Crystal; Case; Functional; Remark; Peak retarding force on the leaving fragment [eV/Å]; Rise of the leaving fragment at the point of greatest force pulling it back [Å]
aminated monoclinic HfO2(001), with 3.8 bridging NH2 and 3.8 bridging OH per nm²; recoil ejection of Hf(NH2) from the surface, kick along the outward normal to the group Hf(NH2) as a whole with ligands that it shared with its neighbours, which has 5 Hf-O and 1 N-Hf bonds to the surface and whose Hf lies 2.15 Å below the highest atom, 1.06 nm² cell at 0 K, one trajectory after a recoil of 14.65 eV, the departing fragment being the kicked atoms with any ligands that hung on them, less any that have broken away; r²SCAN molecular dynamics; may be off, as the trajectory didn't conserve energy well; 5.96; 0.49